DFT results

formula  symmetry  system  functional  result  lab value
SiO(SO3)  Pnma  -  r2SCAN+rVV10  average volume per atom 13.5 Å³/atom  -
In₄Zn₄Ag₄La  I4/mcm  -  r2SCAN  formation enthalpy -0.19 eV atom⁻¹  -
LuAlO3  Pnma  -  HSE06  phonon thermal conductivity along a at 300 K from the BTE with HSE06 force constants 9.79 W/(m K); lattice thermal conductivity κb at 300 K from HSE06 BTE calculations 11.06 W/(m K); BTE-predicted c-direction phonon thermal conductivity κph at 300 K in HSE06 10.97 W/(m K); phonon mean free path at which the normalized cumulative κL reaches 0.5 (BTE with HSE06, T = 300 K) 84.9 nm; isotropic average of κl at 300 K in the absence of isotopic disorder (HSE06 Boltzmann transport calculation) 10.64 W/(m K); Γ_4ph/Γ_total of heat-carrying modes (300 K, BTE, HSE06) 6.2 %  thermal conductivity 11 W/(m K) (perovskite, single crystal, 298 K, undoped, approximate average of literature data)
irarsite (IrAsS)  P2₁3  (100) surface plane  r2SCAN+rVV10  ionization potential (IP) 5.24 eV  -
BeCdSe₂  I4̄2d  -  DD-r2SCANH with spin-orbit coupling  minimum direct energy gap less the fundamental gap with the dielectric-dependent hybrid DD-r²SCANH 0.00 eV  -
iron orthotantalate (FeTaO₄)  P2₁/c  -  r2SCAN+U  mass per unit volume 7.45 g cm⁻³; E_hull (compound itself excluded from the hull) 27 meV/atom  -
TiGeO₄ (010)  P2/c  -  r2SCAN  surface energy σ 1.11 J/m2  -
Ga₈Ni₉Mg₂  P6/mmm  -  r2SCAN  formation enthalpy -0.39 eV atom⁻¹  -
BeZr₄SiB₆  Pmm2  -  r2SCAN  electron-phonon resistivity at 300 K along the direction of highest conductivity 9.01 micro-ohm cm; ratio of the resistivity along the least conductive direction to that along the most conductive 1.34; ρph(77 K) from Ziman's formula with r2SCAN 0.67 micro-ohm cm; r2SCAN relative temperature coefficient of the electron-phonon resistivity, d(ln ρ)/dT, at 300 K 0.479 % per K; Drude relaxation time at 300 K (r2SCAN) 34.0 fs; ħω_p (r²SCAN) 3.73 eV  -
GeB₂O₅  C2  -  HSE06  calculated Eg (direct) 6.42 eV; calculated energy gap including spin-orbit interaction 6.35 eV; mass per unit volume 3.60 g cm⁻³; E_hull (compound itself excluded from the hull) 58 meV/atom  -
CaLu2O4  Fd-3m  temperature: 300  HSE06  HSE06 BTE lattice thermal conductivity κL in the best-conducting direction at 300 K 14.85 W/(m K); isotropic average of κl at 300 K in the absence of isotopic disorder (HSE06 Boltzmann transport calculation) 14.87 W/(m K); Γ_4ph/Γ_total of heat-carrying modes (300 K, BTE, HSE06) 3.3 %; phonon mean free path at which the normalized cumulative κL reaches 0.5 (BTE with HSE06, T = 300 K) 173.4 nm; phonon thermal conductivity along a at 300 K from the BTE with HSE06 force constants 14.85 W/(m K); lattice thermal conductivity κb at 300 K from HSE06 BTE calculations 14.85 W/(m K)  -
L10 PtCo (100)  -  -  r2SCAN  surface energy σ 2.20 J/m2  -
In₃TlS₃  Pnnm  temperature: 300, bands: hse06, carriers: electrons, doping: 19  strained cells' stresses (r2SCAN+rVV10)  longitudinal elastic constant supplied to AMSET 64 GPa  -
W2N3  P63/mmc  -  rev-vdW-DF2  formation enthalpy -0.24 eV atom⁻¹  -
Al₃Ir₈Sc₄Si  Pm3̄m  spin-orbit: if heavy  Eliashberg theory (on r2SCAN's linear response, with PBEsol's spin-orbit correction)  superconducting critical temperature Tc (isotropic Migdal–Eliashberg, r2SCAN, with any spin–orbit coupling correction) 0.0 K; anisotropic Eliashberg Tc (r2SCAN, with any spin-orbit correction) 0.0 K; λep (r2SCAN, with any SOC correction) 0.20; ω_log (r2SCAN, with any SOC correction) 14.1 meV; electronic heat capacity coefficient calculated with r2SCAN, after any correction for spin-orbit interaction 18.76 mJ/(mol K²); λep⟨(ħω)²⟩ 88 meV²  -
Mg3VO4  R-3m  -  r2SCAN+U  mass per unit volume 4.12 g cm⁻³; E_hull (compound itself excluded from the hull) 0 meV/atom  -
cobalt monogermanide (CoGe)  Pnma  no spin  r2SCAN  formation enthalpy -0.04 eV atom⁻¹  -
CdHgMg₂S₄  R3m  temperature: 300, mass of: Hg, mass: 112.4  Boltzmann equation in PET-MAD, on a structure that the potential relaxed and DFT didn't, with Hg's mass set to 112.4  coherence fraction κC/κL at 300 K (MLIP, BTE, one element's mass changed) 3.66 %; proportion of heat-carrying phonon scattering due to 4-phonon interactions at 300 K (Peierls-Boltzmann equation, machine-learning force field, one element assigned a different mass) 18.9 %; mean free path Λ50 at which the normalized cumulative κ_lat reaches 0.5 (BTE with an ML potential, one element's mass modified, T = 300 K) 14.9 nm; phonon BTE thermal conductivity in the a direction at 300 K from an ML potential with a modified mass for one atomic species 5.29 W/(m K); lattice thermal conductivity along the b axis at 300 K from the Boltzmann transport equation using a machine-learning potential with the atomic mass of one element changed 5.29 W/(m K); phonon thermal conductivity in the c direction at 300 K from the Boltzmann transport equation using a machine-learned interatomic potential, with one element's mass altered 1.32 W/(m K)  -
Hg₂BaTe₃ (303̄1)  P6̄2m  -  r2SCAN+rVV10  surface energy σ 0.27 J/m2  -
GaMnFe₂  Fm3̄m  -  OFR2  largest atomic magnetic moment 2.19 μ_B; magnetisation μ0M 0.00 T; magnitude of the spin polarization at the Fermi level 0.00 %; FM stabilisation energy against the most favourable competing order -26 meV per magnetic atom  -
AgScHfO4  Pnma  -  r2SCAN  average volume per atom 12.4 Å³/atom  -
VTiMg₃N₅  P2₁  -  Meep, on r2SCAN with the gap of HSE06  wire grid polarizer contrast ratio at 248 nm 37.4 dB; wire-grid transmission for the passed polarisation at 248 nm 39 %  -
disodium trisulfide (Na₂S₃)  C2  -  DD-r2SCANH  calculated energy gap 2.97 eV  -
PtTiO4  Cmmm  temperature: 300, mass of: Pt, mass: 48.0  Boltzmann equation in r2SCAN+U, with Pt's mass set to 48  interband tunnelling share of the lattice thermal conductivity at 300 K (Boltzmann equation, r²SCAN+U, modified mass for one element) 1.48 %; four-phonon scattering fraction for heat-carrying phonons at 300 K (BTE, r2SCAN+U, one element's mass changed) 7.8 %; κ-weighted median phonon MFP at 300 K with mass substitution on one element (Boltzmann transport, r2SCAN with Hubbard U) 41.2 nm; a-axis lattice thermal conductivity at 300 K (BTE, r2SCAN+U, atomic mass of one element modified) 19.81 W/(m K); b-axis lattice thermal conductivity κl at T = 300 K from Boltzmann transport theory in r2SCAN+U, with one element assigned a different mass 18.57 W/(m K); lattice thermal conductivity along the c axis at 300 K (BTE, r2SCAN+U, one element's mass altered) 43.70 W/(m K)  -
RuFe₃B₁₆  P2/m  double counting: fixed, bands: r2scan, kelvin: 600, wavelength: 5000  r2SCAN+DMFT at 600 K with a fixed double counting, paramagnetic, from the conductivity under 0.5 eV  DMFT plasma frequency from the optical conductivity below 0.5 eV 3.53 eV  -
delafossite copper indium oxide  -  -  HSE06  formation enthalpy -1.22 eV atom⁻¹  -
CaSn2O5  Cmcm  (110) surface  r2SCAN  ionization potential (IP) 6.37 eV  -
TlI₂  P2₁/c  -  HSE06, on the structure from r2SCAN+rVV10, of the electrons alone, at long wavelengths  birefringence at the HSE06 level 0.711; index of refraction calculated with HSE06 2.572  -
wurtzite indium mononitride  P6₃mc  -  r2SCAN  modulus of elasticity in shear 57 GPa; E-modulus 150 GPa  -
Mo₃Ta  P4/mmm  -  r2SCAN  formation enthalpy -0.13 eV atom⁻¹  -
Ta5Sn2Ge  I4/mcm  -  r2SCAN+rVV10  mass per unit volume 14.06 g cm⁻³; crystal binding energy relative to isolated atoms 6.68 eV atom⁻¹; density of states at the Fermi energy 0.444 per eV per atom  -
HfScN₂  R3̄m  spin-orbit: if heavy  the Boltzmann equation for a metal (on r2SCAN's electron-phonon coupling, with PBEsol's spin-orbit correction)  r2SCAN electron-phonon resistivity at 300 K, SOC-corrected where applicable 11.17 micro-ohm cm; electrical resistivity due to phonon scattering at 300 K in the direction of highest conductivity (r²SCAN plus any spin-orbit coupling correction) 11.06 micro-ohm cm; resistivity anisotropy ρ_max/ρ_min (r2SCAN, with any spin-orbit correction) 1.01; 300 K mean free path of conduction electrons 9.7 nm; Drude relaxation time at 300 K (r2SCAN, with any spin-orbit correction) 9.6 fs; ρ(300 K) for 8 nm × 8 nm wire (r2SCAN, SOC-corrected where applicable) 25.1 micro-ohm cm  -